Simulation summary

TmFeAl [Amm2, #38] was studied in r2SCAN, where its r.m.s. velocity on the Fermi surface equals 2.56 10⁵ m/s, its plasma energy along the a direction equals 1.74 eV, its intraband plasma frequency for b-axis polarisation equals 2.57 eV and its ω_p (E ∥ c) equals 2.45 eV.
Ca4Al2N [I41/amd, #141] was studied in r2SCAN, where its formation energy equals -0.57 eV/atom.
Within r2SCAN, the (10-11) face of BaAu2 [P6/mmm, #191] is found to have a non-dissociative N2 adsorption energy with the r2SCAN functional of -0.15 eV.
Within r2SCAN+rVV10, the (1 1 0) face of ZnSnBi2 [I-42d, #122] is found to have a surface energy of 0.52 J m-2.
Within PBEsol, Ta7Co6 [R-3m, #166] (compare: mixture) is found to have a GGA-PBEsol atomic volume of 13.85 Å³/atom, a PBEsol formation enthalpy ΔH_f at 0 K of -0.289 eV/atom and a maximum local magnetic moment (PBEsol) of 0.00 μB.
Bi10Mo3O24 [C2] was studied in r2SCAN, where its net magnetization equals 0.00 μB/atom.
Within r2SCAN, BaLaGaO4 [P212121, #19] is found to have an elongation of the Wulff shape of 1.046, a particle flatness (Wulff model) of 1.04, a surface area fraction of the dominant form on the equilibrium crystal shape of 20 %, a mean specific surface energy of the Wulff polyhedron of 1.04 J m-2, a formation energy at a particle size of 5 nm of -2.866 eV/atom and a Wulff crystal sphericity of 0.96.
Within r2SCAN+rVV10, SnTa3S6 [P63/mcm] is found to have an average volume per atom of 20.8 Å³/atom.
The (1 0 0) face of RuAl4 [P-421c, #114] was studied in r2SCAN, where its vacuum work function equals 4.19 eV.
Within PBE0, AgZr7O16 [P1, #1] is found to have an average volume per atom of 11.3 Å³/atom.
Ba3SeO6 [C2/m, #12] was studied in HSE06, where its theoretical direct gap E_g^dir equals 4.68 eV.
Within r2SCAN+U, the (3 1 -2) face of Ca4MnO5 [C2/m, #12] is found to have a VBM depth below vacuum of 3.42 eV.